DFT results

| crystal | system | theory | remark | shortest bond length Al-N [Å] | longest bond length Al-N [Å] | bond length Al-N (to the adsorbate) [Å] |
|---|---|---|---|---|---|---|
| clean AlN(10-10) surface | surface Al atom (bonded to 3 N, and to N of the adsorbate; 0.1 Å above the adsorbate-free surface's top heavy atom; one of 2 alike) beside intact adsorbed Hf(NMe2)4, areal coverage of 0.59 per square nanometer | r2SCAN+rVV10 | partly dissociated, with a bond stretched by over 18% | 1.80 | 1.90 | 1.97 |